DFT results

Q: What does PBEsol give for the (010) facet of Si3CSn2 (No. 8) (slab thickness = 7.7 Å)?
A: The surface energy per unit area is 1.11 J/m^2.